PET-OMAD-S (machine-learned potential) run on BIn3Sb2As2 (Amm2) finished: arithmetic mean of the Voigt and Reuss shear moduli = 22.05 GPa, modulus of elasticity (Hill average) = 58.19 GPa, maximum phonon frequency at Γ (simulation cell) = 468.2 cm⁻¹, ν (Hill average) = 0.319, Vickers hardness H_V from an empirical formula = 3.330 GPa, longitudinal acoustic velocity (polycrystalline average) = 3.785 km/s